First-principles data

Compound, Symmetry, Method, Result
RbLiCeO3, Cmcm, HSE06, calculated E_g 4.2 eV
monoclinic AlZnMgNaTe₄(210) slab, "Pc, no. 7", r2SCAN, surface energy per unit area 0.3 J/m^2
monoclinic AlTa₃Si₅, "C2, no. 5", r2SCAN, net spin moment 0.0 μB per atom
rhombohedral Zr₁₉N₂₀, "R3m, no. 160", r2SCAN, net spin moment 0.0 μB per atom